DFT results

Compound, Method, Rh-N distance (new bond in the first product) [Å], Rh-N Mayer bond order (new bond in the first product), Hirshfeld charge on the Rh in the first product [e], Al-Cl distance (new bond in the second product) [Å], Al-Cl Mayer bond order (new bond in the second product), Hirshfeld charge on the Al in the second product [e]
the gas-phase ligand exchange RhCl(CO)2 + Al(N(CH3)2)3 → Rh(N(CH3)2)(CO)2 + Al(N(CH3)2)2Cl, ωB97X-D3(BJ), 1.91, 0.80, 0.22, 2.10, 1.13, 0.57